Computed values

Within RPBE-D3//r²SCAN+rVV10, pyridine adsorbed on a free monolayer of MoS2, with one top S in 16 missing (coverage 0.72 per nm², intact) (remark: not checked against measurements) is found to have an adsorption energy, negative when adsorption is favourable of -0.50 eV.

an adatom of K on free-standing monolayer 1T-SnS2 was studied in dielectric-dependent range-separated hybrid r²SCAN (remark: a shallow level, mostly set by the cell's size; depends on the cell's size; such values missed their lab check), where its (1+/0) level relative to the valence band maximum equals 2.73 eV, its (1+/0) level's depth below the conduction band minimum equals 0.86 eV and its vacuum-aligned ε(+1/0) equals -5.30 eV.

Within HSE06, Ti on Hf's site in HfZrO4 in Pc (polar orthorhombic phase, Hf and Zr in alternate (001) planes, charge -1, spin 1/2, about C1 symmetry, nucleus: Hf with 7 O at 2.04 to 2.30 Å, 3.75 Å from the atom with the most spin) (remark: hardly checked against measurements for such a metal; the isotropic part lacks core polarization) is found to have an isotropic hyperfine coupling constant of ¹⁷⁷Hf of 1.20 MHz and a ¹⁷⁷Hf anisotropic hyperfine parameter b (A∥ = a + 2b) of 0.15 MHz.

Within r²SCAN+rVV10, the reaction O-H* + AlMe2(OiPr) → O-AlMe2* + iPrOH (AlMe2(OiPr) = isopropoxodimethylaluminium) at a full inhibitor layer of acetic acid (bound by AcOH + OH* → C2H3O2* + H2O; 5.4 per nm²), less one molecule per cell, on amorphous Al2O3 with 7.2 OH per nm² (1.11 nm² cell) (remark: not checked against measurements; one patch of a glass that a learned potential made; the reference layer relaxed to a lower form; the slab has a lower form) is found to have an apparent barrier (transition state vs. separated reactants) of 0.02 eV, an activation energy from the adsorbed state of 1.71 eV, a ΔETS, inhibited minus uninhibited surface, each at its best site of 2.43 eV, a reaction energy with the products still adsorbed, referenced to the separated reactants of -0.78 eV and an E(separated products) − E(separated reactants) of -0.58 eV.

CF3 on p(2×2)-O/Ir(111), 0.25 ML O in fcc hollows (coverage 0.98 per nm², intact) was studied in r²SCAN+rVV10 (remark: a bond of the surface opens), where its length of the shortest adsorbate-to-surface F-Ir bond equals 2.34 Å, its length of the shortest adsorbate-to-surface C-O bond equals 1.27 Å and its maximum adsorption-induced C–F bond length change equals 0.139 Å.

gaseous Cu(nacnac)(CO)⁻ (doublet, anion of: carbonyl(N,N'-dimethyl-2,4-pentanediiminato)copper) was studied in ωB97X-D3(BJ) (remark: more diffuse functions might bind the anion more; the ion is at best metastable), where its Cu–N interatomic distance (central atom to ligand) equals 2.010 Å, its Cu–C interatomic distance (central atom to ligand) equals 1.839 Å, its angle between the Cu–C and Cu–N bonds equals 132 degrees and its N–Cu–N angle equals 95 degrees.

Within rev-vdW-DF2, Hf on S's site in free-standing monolayer 2H-WS2 (remark: such values missed their lab check) is found to have a (1+/0) level relative to the valence band maximum of 0.09 eV, a (1+/0) level's depth below the conduction band minimum of 1.78 eV, a vacuum-aligned ε(+1/0) of -5.84 eV, a (0/1-) level relative to the valence band maximum of 2.23 eV, a (0/1-) level's depth below the conduction band minimum of -0.36 eV and a vacuum-aligned ε(0/-1) of -3.70 eV.

A Zn atom (bonded to 4 O; 3.00 Å from the defect) at an O vacancy holding one H (charge +1; as H on metal; the missing O was bonded to 3 In and 1 Zn; nearest metals Zn at 2.1 Å, In at 2.1 Å, In at 2.6 Å, In at 2.8 Å and Ga at 3.0 Å) in amorphous InGaZnO4 was studied in LAK on r²SCAN geometries (remark: such values missed their lab check; a learned potential made the glass; the structure isn't a minimum in HSE06), where its electric quadrupole interaction constant C_Q(⁶⁷Zn) equals -20.6 MHz.

Within r²SCAN, a Ga atom (bonded to 4 O; 3.18 Å from the defect) at an O vacancy holding two H (charge +2; as one H on metal and a hydroxyl; the missing O was bonded to 2 In, 1 Ga and 1 Zn; nearest metals Zn at 2.0 Å, Ga at 2.1 Å, In at 2.5 Å, In at 2.9 Å and Ga at 3.2 Å) in amorphous In-Ga-Zn oxide (In:Ga:Zn = 1:2:1) (remark: such values missed their lab check; a learned potential made the glass) is found to have a ⁷¹Ga quadrupole coupling C_Q (eQV_zz/h) of 14.5 MHz and an electric field gradient asymmetry parameter of 0.54.

Within PBE0-D3(BJ), the gas-phase reaction GaMe2(hfac) → GaMe2 + hfac (hfac: hexafluoroacetylacetonato) is found to have a r(Ga-O), leaving ligand, reactant geometry of 1.995 Å, a total Wiberg-Mayer bond order to the leaving ligand of 0.87, a q_Bader(leaving ligand) in the reactant of -0.75 e and a ΔE_elec for dissociation into unrelaxed fragments of 523 kJ mol⁻¹.

the gas-phase dissociative ionization e⁻ + MoCpCl(CO)3 → MoCp(CO)3⁺ + Cl + 2 e⁻ was studied in r²SCAN-D4//ωB97X-D3(BJ) (remark: not checked against measurements), where its thermodynamic energy threshold E_thr at 0 K equals 10.56 eV.

Within r²SCAN + T-matrix and Boltzmann transport, Mg on C's site in C in Fd-3m (charge -2, no free-carrier scattering, 1e20 defects/cm³) (remark: this method missed its lab check on dopants that give free carriers) is found to have a lattice thermal conductivity reduction at room temperature of 72 % and an excess thermal resistivity at room temperature of 1.1 m K/kW.

Within RPBE ΔSCF on r²SCAN+rVV10 geometries, a surface W atom (bonded to H and 10 W; level with the adsorbate-free surface's top heavy atom; one of 2 alike) beside reacted MeSH (split into CH3S (on W) and H (on W)) on bare W(110) (coverage 0.88 per nm²) (remark: its lab check passed, but had no case like this; other products may be lower) is found to have a W 4f7/2 binding energy (referenced to the Fermi level, calibrated to one measured line) of 31.20 eV and a XPS chemical shift of W 4f7/2 from the substrate component of -0.19 eV.

An I atom (bonded to Hf of the surface) of reacted HfI4 (split into HfI3 (on F) and I (on Hf)) on fluorinated (-111) surface of monoclinic HfO2 with 18.3 F atoms per nm² (coverage 0.76 per nm²) was studied in r²SCAN+rVV10 (remark: the surface is metastable, as it has a lower form; other products may be lower), where its bond length between adsorbate I and surface Hf equals 2.76 Å and its vertical position with respect to the top non-H surface atom prior to adsorption equals 0.7 Å.

an O vacancy in amorphous In-Ga-Zn oxide (In:Ga:Zn = 1:1:2) (mean over O sites bonded to 4 Zn) was studied in r²SCAN (remark: a learned potential made the glass; not checked against measurements), where its energy relative to the mean O site, charge state +2 equals -0.27 eV.

Within scalar-relativistic Hartree-Fock, a free pair of neutral antimony and lanthanum atoms (lowest electronic state found, head-on collision, by centre-of-mass energy) (remark: not checked against measurements) is found to have a r_min at 1000 eV of 0.748 Å and a r_min at 3000 eV of 0.537 Å.

An ordered monolayer of the carboxylic acid C5H10O2 (R-COOH → RCOO* + ½ H2, R = butyl) on bare TiN(100) surface (3.2 molecules per nm², 2 per cell) was studied in optB88-vdW on rev-vdW-DF2 geometries (remark: not checked against measurements), where its average reaction energy per adsorbate (uncoated surface and gas as reference, negative = favourable) equals -2.86 eV.

Within r²SCAN+rVV10//rev-vdW-DF2, hydrogen transfer from adsorbed SiHBr to the Si-terminated (10-11) surface of hexagonal MoSi2 to form adsorbed SiBr (remark: the same calculation in rev-vdW-DF2 missed its lab check) is found to have an ETS − EIS, with the adsorbed reactant as initial state of 0.05 eV.

Within r²SCAN+SOC, NiCuSb2 in P-3m1, no. 164 (remark: not checked against measurements) is found to have an EPC constant λ of 0.299, a λtr (∥ a) of 0.309, a λtr,c of 0.321 and a logarithmic average phonon frequency ω_log of 12.8 meV.

A Cl atom (in Cl3Hf; bonded to Hf, and to Ru of the surface; one of 2 alike) of the adsorbed product of the step HfCl4 → HfCl3* + Cl* on bare Ru(0001) (coverage 0.99 per nm²) was studied in PBEsol ΔSCF on r²SCAN+rVV10 geometries (remark: its lab check passed, but had no case like this; the product may have lower forms), where its Cl 2p3/2 binding energy (referenced to the Fermi level, calibrated to one measured line) equals 199.14 eV.

amorphous indium gallium oxide (In:Ga = 2:1 in atomic ratio) with interstitial oxygen (at a site where it rests at charge 0 as a peroxide ion, with O bonded to Ga at 1.96 Å, Ga at 2.23 Å, and O bonded to Ga at 1.96 Å, In at 2.28 Å) was studied in HISS (remark: a learned potential made the glass; not checked against measurements, and a related check on crystals missed; a single hole may be bound too weakly; one site in one model), where its effective U of the defect equals -0.45 eV.

the gas-phase reaction Al(N(CH3)2)2(iPr-amd) → Al(CH3CH(CH3)NC(CH3)NCHCH3)(N(CH3)2)2 + CH3 (iPr-amd: N,N'-diisopropylacetamidinate) was studied in a collision-limit estimate on PBE0-D3(BJ) with Lindemann falloff (remark: not checked against measurements), where its log10 of an upper bound on the rate constant in s⁻¹ at 300 °C, in 100 Pa of N2 equals -8.5.

CoCp2 adsorbed on bare Mo(110) (coverage 0.89 per nm², intact) was studied in r²SCAN+rVV10 (remark: partly dissociated, with a bond stretched by over 18%), where its q_ads (Bader, net) equals -1.81 e, its adsorption-induced work function change equals -1.25 eV and its size of the Hirshfeld-partitioned spin moment on the adsorbed species equals 0.00 μB.

Within rev-vdW-DF2, methanol on the bare NiAl(110) surface (coverage 1.08 per nm², intact) is found to have a length of the shortest adsorbate-to-surface O-Al bond of 2.03 Å.

the gas-phase dissociative ionization e⁻ + Ru(acac)3 → Ru(acac)2⁺ + acac + 2 e⁻ (acac: acetylacetonato) was studied in ωB97M-V//ωB97X-D3(BJ) (remark: not checked against measurements), where its thermodynamic energy threshold E_thr at 0 K equals 9.74 eV.

Within B2GP-PLYP-D3(BJ)//ωB97X-D3(BJ), the Cl-loss channel forming PO⁻ in DEA to gaseous POCl (remark: not checked against measurements) is found to have a thermodynamic energy threshold E_thr at 0 K of 2.60 eV.

Within HSE06 at r²SCAN's lattice, hydrogen in an interstitial position in C-type Y2O3 (charge +1, C1 symmetry, local vibrational mode: the 2nd highest of 3, a bend or wag of H across its bond to O) is found to have a harmonic vibrational frequency of 1027 cm⁻¹.

the reaction Rh(CH2CHCH2)3(g) + 5/2 SiH2Cl2(g) → RhSi(s) + 3 CH3CHCH2(g) + 3/2 SiCl2(g) + 2 HCl(g) was studied in optB88-vdW//rev-vdW-DF2 (remark: this method missed its lab check, putting depositions too far uphill), where its reaction energy without zero-point or thermal corrections equals 0.15 eV, its free energy change of the reaction at 200 °C, 1 bar of each gas equals -2.18 eV, its free energy change of the reaction at 300 °C, 1 bar of each gas equals -2.67 eV and its free energy change of the reaction at 400 °C, 1 bar of each gas equals -3.16 eV.

Within RPBE//rev-vdW-DF2, the reaction Ru(C6H6)* → Ru(cyclo[CCHCHCHCHCH])* + H* on Ru/Si-terminated CsCl-type RuSi(110) is found to have an ETS − EIS, with the adsorbed reactant as initial state of 2.01 eV.

a metal–ferroelectric–metal stack (P4mm PbTiO3 (001) film, RhAl (001) electrodes with Rh termination, short-circuited) (17 cation planes thick, ending in PbO, CsCl-type RhAl strained to fit the film, abrupt single-domain model) was studied in RPBE on r²SCAN+rVV10 geometries (remark: the same calculation in r2SCAN+rVV10 missed its lab check; the electrode is strained by up to 7.8%; includes any change in the interface's bonding), where its ΔφBn on switching P from pointing toward the electrode to pointing away from it equals 0.30 eV.

The reaction Si-N + HF → Si-F + H-N of one molecule with one Si-N bond in amorphous SiBCN with 8 at.% H (Si28B24N54C8H10 model) (at one 1.74 Å bond picked as typical, with the attacked Si bonded to 4 N, and the leaving N to 1 B and 2 Si at angles of 116° and 121° to the bond) was studied in PBE0-D3(BJ) on r²SCAN+rVV10 geometries (remark: barely checked against measurements; the glass is a bond-switching model; other bonds change too; this glass's gap and easiest reactions may be those of defects; probably about 0.2 eV too low, to judge by coupled cluster on molecules; the attacked bond doesn't fully break), where its reaction barrier measured from the free molecule and the empty glass equals 0.86 eV and its activation energy relative to the molecule's lowest-energy state next to the bond equals 0.71 eV.

Within PBEsol on HSE06 geometries, tantalum in an interstitial position in beta-Si3N4 (charge -2, spin 1/2, about C1 symmetry, nucleus: Si with 4 N at 1.83 to 1.93 Å, 2.85 Å from the atom with the most spin) (remark: a lower, rearranged state exists; the isotropic part lacks core polarization) is found to have an isotropic hyperfine constant a(²⁹Si) of 30.6 MHz and an A_dip(²⁹Si) (A∥ = A_iso + 2A_dip) of 1.21 MHz.